Computed values

Crystal & Space group & Case & Theory & max. displacement of host atoms [Å] \\
\hline
FeMg2SrH8 & No. 164 & neutral Li_i defect, 36-site supercell & PBE & 0.195 \\
Al3GaO6 & No. 146 & neutral H_i defect, 40-site supercell & PBE & 0.235 \\
MoTaS2Te2 & No. 187 & neutral Mo_i defect, 24-site supercell & rev-vdW-DF2 & 1.016 \\
CrB-type TaB & - & neutral Vac_B defect, 28-site supercell & PBEsol & 0.056 \\
ZrHfO4 & No. 115 & neutral Hf_i defect, 24-site supercell & r2SCAN & 2.497 \\
NbTaK2O6 & No. 123 & neutral O_i defect, 30-site supercell & LDA & 0.313 \\
Te-I & - & neutral O_i defect, 27-site supercell & PBEsol & 0.410 \\
Si2GeO6 & No. 5 & neutral O_i defect, 36-site supercell & PBE & 0.832 \\